DFT results

YAgSb$_{2}$ in No. 129, r2SCAN structure by r2SCAN + Boltzmann transport with a constant relaxation time (remark: this method missed its lab check on Hall coefficients for a constant mean free path; a component's sign depends on the scattering that is assumed; may not be converged; so anisotropic that a polycrystal's value can lie far from the mean) → ordinary low-field Hall coefficient R$_{H}$ for B ∥ a at 295 K (negative for electrons) -19.6 ×10⁻¹⁰ m³/C, ordinary Hall resistivity per unit field ρ$_{H}$/B at 295 K for weak B along c (negative for electron-like conduction) -1.00 ×10⁻¹⁰ m³/C, direction-averaged initial slope dρ_H/dB of the ordinary Hall resistivity at 295 K (negative if electron-like) -13.4 ×10⁻¹⁰ m³/C
gaseous c-C5F10, name: decafluorocyclopentane by binary-encounter-Bethe (BEB) theory on Hartree-Fock orbitals with an ωB97M-V threshold (remark: not checked against measurements; its ionization threshold is unsure) → total EI cross section (15 eV) 0.206 Å², total EI cross section (20 eV) 0.852 Å², total EI cross section (30 eV) 4.83 Å², total EI cross section (50 eV) 10.6 Å², total EI cross section (70 eV) 13.4 Å², total EI cross section (100 eV) 15.0 Å²
OH-terminated amorphous TiO$_{2}$ (4.1 OH nm⁻²), reaction O-H* + Hf(NMe2)4 → O-Hf(NMe2)3* + HNMe2 (Hf(NMe2)4 = tetrakis(dimethylamido)hafnium) at a full inhibitor layer of pyridine (bound by pyridine + H* → C5H6N*; 1.4 per nm²), less one molecule per cell,, 1.46 nm² cell by HSE06-D3(BJ)//r2SCAN+rVV10 (remark: not checked against measurements; from a constrained structure, not a true saddle; one patch of a glass that a learned potential made) → apparent barrier (transition state vs. separated reactants) -2.30 eV, activation barrier relative to the adsorbed state 0.08 eV, ΔE‡ shift of the TS level by the inhibitor (inhibited − uninhibited, best site on each) 0.03 eV
amorphous In-Ga-Zn oxide (In:Ga:Zn = 3:2:1), nearest metal to an H on metal at interstitial H (charge -1) by LAK on r2SCAN geometries (remark: such values missed their lab check, which had only other elements; a learned potential made the glass; some sites aren't minima in HSE06; most sites probably have a lower form) → mean absolute nuclear quadrupole coupling constant C_Q of indium-115 across 4 sites where that atom is indium 278 MHz, ¹¹⁵In nuclear quadrupole coupling constant C_Q (absolute value, minimum over 4 indium sites) 179 MHz, largest absolute ¹¹⁵In quadrupole coupling constant C_Q among 4 sites where the atom is In 468 MHz, 1σ spread in the magnitude of C_Q(¹¹⁵In) across 4 In sites 131 MHz
OH-terminated amorphous SiO$_{2}$ (4.1 OH nm⁻²), (cyclopentadienyl)tris(dimethylamido)hafnium adsorbed on a full inhibitor layer of butanoic acid (bound by nPrCOOH + OH* → C4H7O2* + H2O; 3.4 per nm²), less one molecule per cell,, 1.45 nm² cell by transition-state theory on optB88-vdW//r2SCAN+rVV10 (remark: not checked against measurements; one patch of a glass that a learned potential made; the slab has a lower form; with estimated vibrations) → Arrhenius activation energy for molecular desorption (250 °C) 1.44 eV, log10(k$_{des}$/s⁻¹) for molecular desorption at 150 °C 2.0, log10(k$_{des}$/s⁻¹) for molecular desorption at 250 °C 5.3, log10(k$_{des}$/s⁻¹) for molecular desorption at 350 °C 7.5
gaseous RuCl(CO)3, name: tricarbonylchlororuthenium by ωB97M-V//ωB97X-D3(BJ) → proportion of Ru 4d character in the vertically ionised molecular orbital 55 %, proportion of Cl 3p character in the vertically ionised molecular orbital 29 %, proportion of O 2p character in the vertically ionised molecular orbital 8 %, proportion of C 2p character in the vertically ionised molecular orbital 6 %, hole-orbital RMS radius (vertical ionisation) 1.8 angstrom
amorphous HfF$_{4}$ model, reaction Hf(HCOO)2* + 2 F* → Hf vacancy + HfF2(HCOO)2(g) at a top Hf atom (originally bonded to 6 F), 1.39 nm² cell by HSE06-D3(BJ)//r2SCAN+rVV10 (remark: not checked against measurements; one site of one small amorphous model) → energy to desorb the etch product 3.41 eV
Ir(111) (clean surface), surface Ir atom (bonded to 9 Ir, and to O of the adsorbate; 0.1 Å above the adsorbate-free surface's top heavy atom) beside intact adsorbed acetic acid, coverage 0.98 per nm² by r2SCAN on r2SCAN+rVV10 geometries → Ir Bader charge (ground state) 0.15 e, final-state Bader charge of Ir, including the core-hole charge -0.01 e
rutile germanium(IV) oxide, nickel on the germanium site ($\mathrm{Ni_{Ge}}$), in its lowest form at each charge by DD-r2SCAN (remark: not checked against measurements) → E(-1/-2) - E$_{VBM}$ 2.63 eV, pressure coefficient of ε(-1/-2) − E$_{V}$ 26 meV/GPa, pressure coefficient of E$_{C}$ − ε(-1/-2) 27 meV/GPa
surface reaction MoCl$_{4}$(ads) + SiCl$_{3}$(ads) → MoCl$_{3}$(ads) + SiCl$_{4}$(ads) on Si-terminated tetragonal MoSi$_{2}$(112) by optB88-vdW//rev-vdW-DF2 (remark: this method puts whole depositions too far uphill) → ΔE$_{r}$ (each adsorbed species calculated separately) -0.53 eV
bare amorphous InGaZnO4, surface O atom (bonded to Ga, Zn and In, and to Ru of the adsorbate; 2.0 Å below the adsorbate-free surface's top heavy atom) beside intact adsorbed RuO4, coverage 0.86 per nm² by PBEsol ΔSCF on r2SCAN+rVV10 geometries (remark: its lab check passed, but had no case like this; one small patch, and a learned potential made the glass) → binding energy E$_{b}$ of the oxygen 1s level with respect to the vacuum level of the surface without adsorbates (calibrated to one measured line) 536.30 eV, ΔE$_{B}$(O 1s) relative to the substrate line 0.22 eV
ZrO2 in P42/nmc, interstitial Mn, in the growth that favours it most, with chemical potentials relative to the elements of 0 eV for Mn by r2SCAN with HSE06 band edges (remark: a lower state may be missing; an unsure finite-size correction; not checked against measurements) → formation energy E$_{f}$ of the defect with charge +7 for a Fermi level at the top of the valence band -14.19 eV, formation energy E$_{f}$ of the defect with charge +6 for a Fermi level at the top of the valence band -13.64 eV, formation energy E$_{f}$ of the defect with charge +5 for a Fermi level at the top of the valence band -11.65 eV